DFT-r2SCAN predicts that tetragonal AlIn2MgSr [I-4m2, #119] has a mean atomic volume of 26 A^3/atom.
DFT-r2SCAN predicts that orthorhombic Al4NP2As [Pmm2, #25] (-0.5% uniaxial strain along [001]) has a mean atomic volume of 18 A^3/atom.